DFT results

When the complex formed by H in an interstitial position and F in an interstitial position (H<sub>i</sub>–F<sub>i</sub>) in alpha-quartz silica in P3<sub>2</sub>21 (charge -1, spin 1/2, about C1 symmetry, nucleus: O with 2 Si at 1.57 to 1.68 Å, 2.43 Å from the atom with the most spin) is calculated with DD-PBE0 on HSE06 geometries (remark: this charge is never the stable one), the isotropic ¹⁷O hyperfine coupling a is -8.76 MHz, the axial ¹⁷O hyperfine coupling b (A∥ = a + 2b) is -7.75 MHz, the quadrupole coupling eQVzz/h of ¹⁷O is -5.39 MHz and the net spin on the atom (in its Voronoi cell) is 0.040 electrons.